First-principles data

formula  symmetry  system  method  remark  result
La2ScRhZn2  I4/mmm  -  SG4  -  formation energy -0.37 eV per atom
MgNiO<sub>2</sub>  P4/mmm, No. 123  -  SOGGA  doubtful; without LO-TO splitting  highest Γ-point phonon frequency 544 cm^-1
LaZn<sub>3</sub>Al  I4mm, No. 107  -  DFT (PBEsol)  -  volume per atom 19.2 A^3/atom
AuGaSe<sub>2</sub>  C2, No. 5  cell parameters taken from AuInSe<sub>2</sub>  GW (G0W0@HSE06)  -  calculated band gap E<sub>g</sub> 1.27 eV
BeZn<sub>2</sub>Se<sub>3</sub>  Imm2, No. 44  -  optPBE-vdW  -  volume per atom 21.6 A^3/atom
RbLiPdF6  P312  -  DFT (r2SCAN)  -  formation energy -2.30 eV per atom
Pb<sub>4</sub>Mg<sub>3</sub>Se<sub>2</sub>Te<sub>5</sub>  R3m, No. 160  -  DFT (r2SCAN)  -  D<sub>calc</sub> 5.273 g/cc; average distance from each atom to its closest neighbor 2.862 Å; unit cell dimension a 4.503 Å; unit-cell parameter c 91.34 Å; ⟨d⟩ from the Pb site to its 4 NNs 3.114 Å
TiCoBi  F-43m, No. 216  -  DFT (PBEsol)  -  zero-frequency electronic refractive index (directional average) 4.708; birefringence (n<sub>e</sub> − n<sub>o</sub>) 0.000